Computed values

Formula & Method & Remark & lg(k$_{fwd}$/s⁻¹) at 200 °C & lg(k$_{fwd}$/s⁻¹) at 300 °C & lg(k$_{fwd}$/s⁻¹) at 400 °C & log10(k$_{rev}$/s⁻¹) at 300 °C, per site at unit coverages \\
\hline
the reaction CH3C(CH)(CH3)N* → CH3C(CH)CH3* + N* on Si-terminated hexagonal MoSi2(10-11) & harmonic transition-state theory on optB88-vdW//rev-vdW-DF2 & the same calculation in rev-vdW-DF2 missed its lab check on barriers & 5.9 & 7.3 & 8.3 & 8.6 \\
reaction TiBr* → Ti* + Br* on Si-terminated TiSi(210) (axes b < c < a) & harmonic transition-state theory on rev-vdW-DF2 & this method missed its lab check on barriers & 1.0 & 3.0 & 4.4 & 11.9 \\